DFT results

The V(Sb)× defect in orthorhombic La₄SSbSe₂ (space group Imma, No. 74) (pure-element reservoirs, 32-atom supercell) was studied in WC (remark: doubtful: it includes the strain energy of another functional's geometry), where its formation energy equals 3.5 eV.